DFT results

crystal & space group & theory & result \\
\hline
TaPd9In2 & P4/mmm & r2SCAN & optical absorption per unit volume of a small spherical particle in water between 400 and 700 nm 13 μm²/μm³; optical absorption per unit volume of a small spherical particle in water between 700 and 1350 nm 2.7 μm²/μm³ \\
BaAuSn$_{3}$ & I4mm, #107 & r2SCAN & calculated E$_{g}$ (with SOC) 0.00 eV \\